Calculated properties

the aqueous cleavage of the Si-N bond of SiF3-N(SiH3)2 (a cluster model of silicon nitride) by water, no further explicit waters, etchant at 1 mol/L, an alternative to the lowest path found, associative path
functional: r²SCAN-D4/SMD//B3LYP-D4
remark: this method missed its lab check; ωB97M-V's Si-N barriers are far below those from measured etch rates
Gibbs energy barrier at 25 °C (largest rise from the reactants or any minimum reached first): 102.3 kJ/mol

CaSi2 (space group R-3m), vacancy–O defect pair (v_Si–O_i), vacant Si 6c position whose closest neighbor is Si, 2.38 Å away
functional: LAK + defect scattering theory
remark: not checked against measurements
residual resistivity in the dilute limit (averaged over directions): 123 μΩ cm per at.%

a-GaZnO (Ga:Zn = 2:1), O atom (bonded to 3 Ga; 3.64 Å from the defect) (the higher in coupling of 2 such) at interstitial H (charge +1; as a hydroxyl; nearest metals Ga at 2.3 Å, Ga at 2.4 Å, Ga at 2.6 Å, Ga at 3.3 Å and Ga at 3.3 Å)
functional: LAK on r²SCAN geometries
remark: such values missed their lab check; a learned potential made the glass
quadrupole coupling C_Q of ¹⁷O: 4.55 MHz

W on Zn's site with added H near the interface of amorphous Al2O3 on amorphous InGaZn4O7, 6.9 Å into the amorphous InGaZn4O7 from interface 1
functional: HSE06 hybrid DFT
remark: one site in one model; not checked against measurements
binding energy (positive if bound) relative to interstitial H 6.9 Å into the amorphous InGaZn4O7 (Fermi level at the VBM of amorphous InGaZn4O7): -1.00 eV
binding energy (positive if bound) relative to interstitial H 6.9 Å into the amorphous InGaZn4O7 (Fermi level at mid-gap of amorphous InGaZn4O7): -1.00 eV
binding energy (positive if bound) relative to interstitial H 6.9 Å into the amorphous InGaZn4O7 (Fermi level at the CBM of amorphous InGaZn4O7): -0.99 eV

a-InGaZnO4 obtained at a quenching rate of 3 K ps⁻¹, O atom (bonded to 3 In at 2.06 to 2.13 Å), melt-quench model no. 6, without defects
functional: r²SCAN with semicore states
remark: such values missed their lab check; a learned potential made the glass
quadrupole coupling C_Q of ¹⁷O: 4.56 MHz

P42/mnm SnO2 containing 5.7×10²⁰ Br atoms/cm³ in place of 1.04% of the O atoms, periodic doping, neutral dopants in a C_2v configuration, cell held at the pristine r2SCAN size and shape, no spin-orbit interaction
functional: r2SCAN meta-GGA
remark: the same calculation in HSE06 missed its lab check; another form is close in energy, and other methods may prefer it
Fermi level above the valence band edge: 2.665 eV
rise of the absorption edge: 1.007 eV
optical effective mass of the electrons: 0.347 m_e
unscreened plasma energy: 1.51 eV

a-InGaO (In:Ga = 1:5), Ga atom (bonded to 4 O; 3.97 Å from the defect) at an O vacancy (charge +2; the missing O was bonded to 1 In and 2 Ga; nearest metals Ga at 2.5 Å, In at 2.7 Å, In at 3.4 Å, Ga at 3.6 Å and Ga at 3.7 Å)
functional: r2SCAN meta-GGA
remark: not checked against measurements; a learned potential made the glass; includes a lasting rearrangement of the glass; without the cell's charged background, about 0.2 eV higher per unit of positive charge; with the core hole its sign may differ
initial-state Ga 1s binding-energy shift (relative to its element's mean in the defect-free film): -0.14 eV
initial-state Ga 1s binding-energy shift (relative to the same atom without the defect): 0.31 eV

wurtzite GaN (space group P63mc), vacancy–Mn defect pair (v_N–Mn_Ga), charge +3, spin 2, about Cs symmetry, nucleus: Mn with 3 N at 1.88 to 1.91 Å, part of the defect and with the most spin
functional: r²SCAN on HSE06 geometries
net spin on the atom (in its Voronoi cell): 3.781 electrons

Mn_4 on clean TiC(100), without surface reaction
functional: r²SCAN+rVV10
remark: this method missed its lab check
energy of the heaped or upright form less the flat-lying form: 1.00 eV

Ge(110):H (1 H per top Ge), etch step (*Ge)(*GeH)2Ge(NH2) + HCl(g) → (*Ge)(*GeH)GeCl(NH2) + *GeH2 (HCl breaking the Ge-Ge chain bond), periodic slab with a lateral area of 1.36 nm²
functional: RPBE//r²SCAN+rVV10
remark: r2SCAN+rVV10 missed its lab check on barriers; a higher saddle may lie on the way; a proton is already shared or passed in the adsorbed state
activation barrier (from the adsorbed state): 2.03 eV

TiSi (space group Pnma), vacancy-assisted Rh migration, on the Si site, paired with a V_Si, axes b < c < a
functional: PBEsol on r²SCAN geometries
remark: not checked against measurements
solute-vacancy binding energy (positive if they attract): 0.31 eV

polar orthorhombic (Pca21) Hf0.25Zr0.75O2 with Ga on 12.5% of the cation sites and compensating vacancies on 3.12% of the O sites, mechanically free, single Zr21Hf7Ga4O62 SQS, monodomain, long axis as 1, polarization as 3, sign of P taken from the fluorite reference
functional: DFT-LDA
remark: not checked against measurements; the polar phase is strongly distorted
elastic constant C11: 297 GPa
elastic constant C22: 366 GPa
elastic constant C33: 371 GPa
elastic constant C23: 128 GPa
elastic constant C13: 112 GPa
elastic constant C12: 146 GPa

NH-precovered Mo(110) (10.7 NH per nm²) with adsorbed (CH3)3CNH2, simulation cell of 1.12 nm² in the surface plane
functional: optB88-vdW//rev-vdW-DF2
remark: the same calculation in rev-vdW-DF2 missed its lab check on clean surfaces
adsorption energy (negative if bound): -0.75 eV
change in adsorption energy from the clean surface (positive if weaker): 0.65 eV

α-cristobalite SiO2(101) at a single-silanol coverage of 4.9 groups/nm², etch step (*NH)SiF2(CH3) + H2O(g) → *NH2 + SiF2(CH3)(OH)(g) (H2O breaking the last Si-N back bond), periodic slab with a lateral area of 1.63 nm²
functional: r²SCAN+rVV10
zero-point correction to the activation barrier (from the adsorbed state): -0.11 eV
zero-point correction to the transition-state energy (relative to the separated reactants): 0.01 eV
zero-point correction to the adsorption energy before reaction: 0.12 eV
zero-point correction to the reaction energy (from the separated reactants to the separated products): 0.06 eV

monoclinic HfO2, substitutional As on the Hf site, net charge +1 e
functional: GGA-PBEsol
distance from As to O (the nearest O): 1.82 Å
stretching force constant between As and O (the nearest O): 8.8 eV/Å²
distance from As to O (the 2nd nearest O): 1.85 Å
stretching force constant between As and O (the 2nd nearest O): 6.1 eV/Å²
distance from As to O (the 3rd nearest O): 1.86 Å
stretching force constant between As and O (the 3rd nearest O): 7.1 eV/Å²

amorphous In-Zn oxide (In:Zn = 1:1), O atom (bonded to 2 In and 2 Zn; 3.16 Å from the defect) at an O vacancy (charge +2; the missing O was bonded to 4 In; nearest metals In at 1.7 Å, In at 2.5 Å, In at 2.7 Å, In at 2.7 Å and Zn at 3.5 Å)
functional: r2SCAN meta-GGA
remark: such values missed their lab check; a learned potential made the glass; the structure isn't a minimum in HSE06
quadrupole coupling C_Q of ¹⁷O: 2.86 MHz
field-gradient asymmetry η: 0.76